First-principles data

HSE06 predicts that an O vacancy in amorphous In-Ga-Zn oxide (In:Ga:Zn = 2:1:2) (remark: a learned potential made the glass; not checked against measurements; the RPA puts such levels lower in energy; leaves out sites that trap nothing; some of its traps are shallow in r2SCAN, and may ionise in a larger cell) has a SD of the (+2/0) CTL over sites of 0.40 eV, a std. dev. of ε(+2/0) across sites, each charge state taken after any hop to lower energy of 0.39 eV and a SD over sites of the +2/0 charge transition level, without a site change between charge states of 0.29 eV.